Simulation summary

BiN2Th2 (I4/mmm, No. 139)
functional: optB86b-vdW
theoretical band gap: 0.00 eV

ordered Cd0.5Zn0.5Te (P3m1, No. 156)
functional: DFT-PBE
theoretical band gap: 0.66 eV